crystal & space group & system & theory & remark & Voronoi spin population of the atom [electrons] \\
\hline
diamond cubic Si & Fd-3m & Fe on Si's site, charge -1, spin 5/2, about Td symmetry, nucleus: Si with 4 Si at 2.35 to 2.36 Å, 5.94 Å from the atom with the most spin, mean of 12 alike & PBEsol on HSE06 geometries & not a gapped ground state in this method & 0.023 \\